Simulation summary

ZrWAl6 in C2/m, Sn substituting for Al (next to 8 Al, 2 W and 2 Zr), under +1% of biaxial strain in the (001) plane ({101} on the underlying tetragonal axes), 5.56% Sn by DFT-PBEsol -> lattice parameter along the a axis 9.490 angstrom, b-axis length 3.883 angstrom, unit-cell parameter c 7.710 angstrom, mean dopant–neighbour distance over the 12 closest atoms 2.905 angstrom, change in average atomic volume 0.767 %
LiFe2ZnAs2 in P4mm, Cu-on-Li substitution, 1 in 4 by DFT-PBE -> lattice parameter along the a axis 3.879 angstrom, unit-cell parameter c 5.679 angstrom, mean dopant–neighbour distance over the 9 closest atoms 2.689 angstrom, change in average atomic volume -0.827 %
NaLaZr2O6 in Imm2 by DFT-r2SCAN -> lattice parameter along the a axis 5.808 angstrom, b-axis length 8.095 angstrom, unit-cell parameter c 5.752 angstrom, density 5.408 g cm⁻³, mean nearest-neighbour (NN) spacing 2.149 angstrom, average distance from Zr to its 6 nearest neighbors 2.099 angstrom
CuAl in P4/mmm by DFT-PBE -> lattice parameter along the a axis 2.810 angstrom, unit-cell parameter c 3.437 angstrom, density 5.540 g cm⁻³, mean nearest-neighbour (NN) spacing 2.627 angstrom, smallest interatomic separation 2.627 angstrom [expt.: CuAl (body-centered orthorhombic): density = 5.13 g/cm³]
ZrSn2S5Se in P3m1 by r²SCAN+D3(BJ) -> lattice parameter along the a axis 3.692 angstrom, unit-cell parameter c 17.89 angstrom
ordered Sn0.5Si0.5SSe in C2, Al-on-Si substitution, under +3% of biaxial strain in the (001) plane ({110} on the underlying tetragonal axes), 1 in 5 by DFT-PBEsol -> lattice parameter along the a axis 8.011 angstrom, b-axis length 9.732 angstrom, unit-cell parameter c 5.689 angstrom, mean dopant–neighbour distance over the 4 closest atoms 2.325 angstrom, change in average atomic volume -0.301 %
Ge4Si3C in R3m, Ga substituting for Si (site 1 of 3), 1 in 12 by DFT-PBEsol -> lattice parameter along the a axis 3.747 angstrom, unit-cell parameter c 37.59 angstrom, mean dopant–neighbour distance over the 4 closest atoms 2.401 angstrom, change in average atomic volume 0.359 %
MgSnAs2 in R3m, C-on-As substitution (next to 3 Mg and 1 Sn), 1 in 14 by DFT-PBEsol -> lattice parameter along the a axis 4.202 angstrom, unit-cell parameter c 20.70 angstrom, mean dopant–neighbour distance over the 4 closest atoms 2.085 angstrom, change in average atomic volume -4.167 %
BAlAs2 in P3m1, Be substituting for Al, 1 in 9 by DFT-PBEsol -> lattice parameter along the a axis 3.619 angstrom, unit-cell parameter c 6.233 angstrom, mean dopant–neighbour distance over the 4 closest atoms 2.207 angstrom, change in average atomic volume -2.399 %
L10 CoNi in P4/mmm by DFT-PBEsol -> lattice parameter along the a axis 2.422 angstrom, unit-cell parameter c 3.535 angstrom, density 9.418 g cm⁻³, mean nearest-neighbour (NN) spacing 2.422 angstrom, smallest interatomic separation 2.422 angstrom
NbWMo in P3m1 by DFT-PBEsol -> lattice parameter along the a axis 4.488 angstrom, unit-cell parameter c 2.763 angstrom
Hf2SSe2Te in P3m1, I substituting for Se (site 2 of 2), 12.5% I by r²SCAN+D3(BJ) -> lattice parameter along the a axis 3.771 angstrom, unit-cell parameter c 12.77 angstrom, mean dopant–neighbour distance over the 3 closest atoms 2.939 angstrom, change in average atomic volume 1.537 %
VNbAs2Cl2 in P2/m, Ta-on-Nb substitution, 1 in 4 by DFT-PBEsol (remark: doubtful: the cell may not be fully relaxed) -> lattice parameter along the a axis 5.909 angstrom, b-axis length 3.269 angstrom, unit-cell parameter c 6.491 angstrom, mean dopant–neighbour distance over the 6 closest atoms 2.537 angstrom, change in average atomic volume 0.268 %
Chevrel-phase Mo6InSe8 in R-3, B substituting for Se (3-fold site), 1 in 16 by DFT-PBEsol -> lattice parameter along the a axis 9.479 angstrom, unit-cell parameter c 11.65 angstrom, mean dopant–neighbour distance over the 3 closest atoms 2.104 angstrom, change in average atomic volume -0.875 %
disilicon dinitride oxide in Cmc21, Ge-on-Si substitution, 1 in 12 by DFT-PBE -> lattice parameter along the a axis 9.004 angstrom, b-axis length 5.569 angstrom, unit-cell parameter c 4.919 angstrom, mean dopant–neighbour distance over the 4 closest atoms 1.818 angstrom, change in average atomic volume 1.302 %
HfZrNbN3 in Fmm2 by DFT-PBEsol -> lattice parameter along the a axis 4.474 angstrom, b-axis length 4.475 angstrom, unit-cell parameter c 13.45 angstrom, density 9.980 g cm⁻³, mean nearest-neighbour (NN) spacing 2.208 angstrom, average distance from Hf to its 6 nearest neighbors 2.227 angstrom